Formula	Symmetry	Method	n(0)	High-frequency relative permittivity	Optical constant n at 589 nm	Optical birefringence (λ → ∞)	Double refraction for 589 nm light	Abbe number
Ce₂(C₃H₂O₆)₃·6H₂O	R32, No. 155	r²SCAN+rVV10 shifted to the HSE06 gap	1.51	2.27	1.52	0.035	0.037	71